Simulation summary

Crystal & Space group & Case & Functional & Remark & Result \\
\hline
underdense amorphous InGaZnO₄ of density 4.75 g/cm³ & - & O atom (bonded to 1 In, 1 Ga and 1 Zn; 3.59 Å from the defect) at interstitial H (charge -1; as H on metal; nearest metals In at 1.9 Å, In at 2.1 Å, In at 2.8 Å, In at 2.8 Å and Zn at 2.9 Å) & r2SCAN & such values missed their lab check; a learned potential made the glass; the structure isn't a minimum in HSE06; usually not the lowest form at this charge & C_Q(¹⁷O) 3.92 MHz; electric field gradient asymmetry parameter 0.10 \\
Ti₃Pd₅ & P4/mmm, tetragonal & r2SCAN-relaxed structure & LAK + Boltzmann transport with a constant relaxation time & the same calculation in r2SCAN missed its lab check on Hall coefficients for a constant mean free path; the lattice has imaginary phonons at 295 K in one or more functionals; the mean Hall coefficient's sign depends on the scattering that is assumed; so anisotropic that a polycrystal's value can lie far from the mean & ordinary RH at 295 K (H ∥ a, low-field limit, negative if electron-like) -4.14 ×10⁻¹⁰ m³/C; ordinary Hall resistivity per unit field ρH/B at 295 K for weak B along c (negative for electron-like conduction) 0.765 ×10⁻¹⁰ m³/C; direction-averaged ordinary low-field Hall coefficient RH at 295 K (negative for electrons) -2.50 ×10⁻¹⁰ m³/C \\
β-Ga₂O₃ & C2/m, monoclinic & Ga-site Li, Ga site, CN = 6 (O), d_avg = 2.00 Å, M = 1 μB (q = -1), 0 μB (q = -2), metastable at q = -1 & r2SCAN & the host also self-traps holes; such barriers missed their lab check, and real ones can be far lower & Marcus barrier for hole capture in charge state -2 0.03 eV \\
reaction Co(tmeda)Cl* → CoCl* + tmeda* on Al/Co-terminated CoAl(110) & - & tmeda: tetramethylethylenediamine & harmonic transition-state theory on optB88-vdW//rev-vdW-DF2 & the same calculation in rev-vdW-DF2 missed its lab check on barriers; only an estimate, as no saddle converged & 200 °C forward rate constant, log10(k/s⁻¹) 6.8; 300 °C forward rate constant, log10(k/s⁻¹) 7.9; 400 °C forward rate constant, log10(k/s⁻¹) 8.6 \\
single Ge adatom on clean Si(100)-p(2×2) with buckled dimers & - & - & transition-state theory on PBEsol with r2SCAN+rVV10's prefactor & the same calculation in r2SCAN+rVV10 missed its lab check on barriers; probably depends on the cell's size & single-path hopping rate in the most favourable direction at 25 °C 280000 s⁻¹; single-path hopping rate in the most favourable direction at 100 °C 7.5e+06 s⁻¹; single-path hopping rate in the most favourable direction at 250 °C 3.2e+08 s⁻¹; single-path hopping rate in the most favourable direction at 400 °C 2.6e+09 s⁻¹ \\
crystalline InGaZnO₄ (R3m) at a substitutional Ge doping level of 3.1×10²¹/cm³ (Zn-site fraction 25%) & - & crystal with separate Ga and Zn layers, neutral dopants in a periodic supercell, undoped r2SCAN lattice parameters, without SOC & LAK on r2SCAN geometries & the same calculation in HSE06 missed its lab check & m*_opt ∥ c (undoped host, rigid bands, same n) 1.04 m_e; m_opt,⊥c (undoped host, RBA, matched electron concentration) 0.694 m_e \\
W_5 cluster on the clean TiN(100) surface & - & putative global minimum, unreacted with the surface & PBEsol & the same calculation in r2SCAN+rVV10 missed its lab check & energy gain per atom on clustering of isolated adatoms (positive if clustering is favorable) 2.68 eV; ΔE for detaching one adatom to infinite separation on the surface 3.13 eV; energy per metal atom referenced to the bulk phase of the metal 2.42 eV; average binding energy per atom of the supported cluster, free-atom reference (positive = bound) 6.72 eV; dissociation energy into adsorbed 3-atom and 2-atom clusters 4.50 eV \\
gas-phase ion-pair formation e⁻ + CoMe → Co⁺ + CH3⁻ + e⁻ & - & - & B2GP-PLYP-D3(BJ)//ωB97X-D3(BJ) & not checked against measurements; the double hybrid and the other functionals disagree; spin-contaminated; an electronic state is unsure & thermodynamic threshold (T = 0 K) 9.21 eV \\
Ru lattice-matched in-plane to an Cu(110) substrate & - & - & RPBE & the same calculation in r2SCAN+rVV10 missed its lab check on wetting & layer 1 addition energy per atom, relative to the equilibrium bulk metal (negative: wets) 1.43 eV; layer 2 addition energy per atom, relative to the equilibrium bulk metal -0.26 eV; layer 3 addition energy per atom, relative to the equilibrium bulk metal 0.45 eV; change in surface energy on adding the first monolayer, relative to the bulk metal 2.41 J/m²; Eb per atom at 1 ML vs. free atoms (positive = bound) 4.54 eV; burial energy per atom of the first monolayer, below the substrate's top layer -0.59 eV \\
gas-phase dissociative electron attachment e⁻ + SiBr(NMe2) → Si(NMe2)⁻ + Br & - & - & PBE0-D3(BJ)//ωB97X-D3(BJ) & not checked against measurements; a ground state's spin is unsure & thermodynamic threshold (T = 0 K) 3.56 eV \\
amorphous WSi₂ with one added Ti atom & - & atom relaxed after insertion at the largest voids, unweighted mean over sites & RPBE on r2SCAN geometries & not checked against measurements; a learned potential made the glass & formation energy in the Ti-rich limit (bulk Ti reference) -1.15 eV \\
Ge(001) surface with a 2×1 surface unit cell and Cl termination & - & reaction H2(g) + Cl* → H* + HCl(g) (exchange with a surface group; the two bonds swap partners) at a surface Ge atom, 2.56 nm² simulation cell & ωB97M-V//r2SCAN+rVV10 with a CCSD(T) cluster correction & not checked against measurements & adsorption energy before reaction (negative if bound) -0.04 eV; reaction energy from separated reactants to separated products 0.43 eV; reaction energy from separated reactants to adsorbed products, before desorption 0.29 eV; desorption energy E_des (gaseous product) 0.13 eV \\
3C-SiC & - & relaxation time approximation (RTA), T = 300 K & PBEsol (partly with r2SCAN force constants) + Boltzmann transport (3- and 4-phonon and isotope scattering) & - & frequency at which the cumulative κL reaches 10% of its total 1.4 THz; frequency at which the cumulative κL reaches 50% of its total 5.3 THz; frequency at which the cumulative κL reaches 90% of its total 11 THz \\
a-Si₃N₄ with 4.3 NH₂/nm² and 4.3 NH/nm² & - & reaction N-H* + MoO2Cl2 → N-MoO2Cl* + HCl at a full inhibitor layer of CF3COOH (bound by CF3COOH + NH2* → C2O2F3* + NH3; 3.4 per nm²), 1.16 nm² periodic slab model & r2SCAN+rVV10 & one patch of a glass that a learned potential made; the slab has a lower form & Bader charge on the reacting N atom in the transition state -2.01 e; Bader charge on the reacting H atom in the transition state 0.40 e; Bader charge on the reacting Mo atom in the transition state 2.51 e; Bader charge on the reacting Cl atom in the transition state -0.45 e \\
LuIr3B2 & P6/mmm & - & RPBE + Boltzmann transport & the same calculation in r2SCAN missed its lab check; the phonons aren't converged; the lattice has imaginary phonons at 295 K in one or more functionals; the mean free path is too short for Boltzmann transport to be reliable & λa at 295 K, electron mean free path from (ρλ)_a/ρph,a 2.44 nm; electron mean free path λ along c at 295 K, from the ρλ product and the phonon-limited resistivity 2.75 nm; current-weighted average electronic mean free path in the a direction at 295 K 3.31 nm; electron mean free path along [001], weighted by contribution to the current, at 295 K 3.58 nm \\
quartz-type GeO₂ & - & O-site F & HSE06 & the host's gap may be too narrow; this method missed its lab check & (-1/+1) defect level above the top of the valence band 4.33 eV; (-1/+1) defect level below the bottom of the conduction band 1.52 eV \\
SiO₂(101) (α-cristobalite, single SiOH: 4.9 nm⁻²) & - & Hf atom (in C6H15HfO3; bonded to 3 O, and to 2 O of the surface) of the adsorbed product of the step O-H* + Hf(OEt)4 → O-Hf(OEt)3* + EtOH, adsorbate coverage of 0.61 per nm² & r2SCAN+rVV10 & the product may have lower forms & minimum bond distance r_min(Hf–O) 1.90 Å; maximum Hf–O bond length 1.99 Å; length of the shortest bond from hafnium to surface oxygen 1.97 Å; d_max(Hf–O_surf) 2.44 Å; height h above the top non-H atom of the adsorbate-free slab 1.3 Å \\
reaction [Hf(OH)₆]²⁻ + C₂H₂O₄ ⇌ [Hf(C₂O₄)(OH)₄]²⁻ + 2 H₂O in aqueous solution & - & ligand, in any protonation state: oxalate & ωB97M-V/SMD//B3LYP-D4 with 12 explicit outer waters plus a DLPNO-CCSD(T) correction found without them & not checked against measurements, and ωB97M-V/SMD's mean absolute error on binding constants is 1.8 log units; a structure keeps a stray imaginary mode & decimal logarithm of the equilibrium constant K at 25 °C 16.2 \\
the intrinsic stacking fault on (111) in a random zinc-blende Zn0.833Be0.167Se alloy & - & without segregation & r2SCAN & this method missed its lab check & SFE 21.0 mJ/m² \\
the reaction Hdmap* → dmap* + H* on Ni/Si-terminated NiSi(111) & - & Hdmap: 1-dimethylamino-2-propanol, dmap: 1-dimethylamino-2-propoxide & RPBE//rev-vdW-DF2 & - & activation barrier relative to the adsorbed reactant 0.65 eV; apparent activation energy relative to the gas-phase reactant 0.63 eV \\
(2×1) oxygen-covered Mo(110) surface at half-monolayer coverage in threefold sites & - & reaction ZnEt2 → ZnEt* + Et* (dissociative adsorption), 1.12 nm² simulation cell & RPBE//r2SCAN+rVV10 & r2SCAN+rVV10 missed its lab check on barriers & forward reaction barrier from the adsorbed state 0.03 eV; ETS relative to separated reactants 0.50 eV; reverse barrier height Eb,rev 0.74 eV; overall kinetic barrier (largest cumulative energy climb between any state and a later one) 0.50 eV \\
a free-standing (100) film of 7 cation layers cut from rock salt (Fm-3m) MgO & - & 3×3 cell, bare, doped with 1 Ca for Mg per 79 Å² cell, dopants in the outermost cation layer & PBEsol on r2SCAN+rVV10 geometries & the same calculation in r2SCAN+rVV10 missed its lab check & segregation energy from the film's middle (negative if favorable) -0.955 eV per Ca \\
BaPdSi3 & I4mm & r2SCAN structure & PBEsol & - & Sharvin conductance per unit area through the (001) plane 0.343 ×10¹⁵ S/m²; Sharvin conductance per unit area through the (100) plane 0.536 ×10¹⁵ S/m²; Sharvin conductance per unit area through the (110) plane 0.546 ×10¹⁵ S/m²; Sharvin conductance per unit area through the (101) plane 0.518 ×10¹⁵ S/m²; Sharvin conductance per unit area through the (111) plane 0.534 ×10¹⁵ S/m² \\
amorphous In-Zn oxide (In:Zn = 1:5) & - & Zn atom (bonded to 4 O; 3.28 Å from the defect) at an O vacancy holding two H (charge 0; as two H on metals; the missing O was bonded to 1 In and 3 Zn; nearest metals Zn at 2.0 Å, Zn at 2.1 Å, In at 2.4 Å, Zn at 2.6 Å and Zn at 2.6 Å) & r2SCAN & such values missed their lab check; a learned potential made the glass & ⁶⁷Zn quadrupolar coupling constant C_Q -15.5 MHz; electric field gradient asymmetry parameter 0.76 \\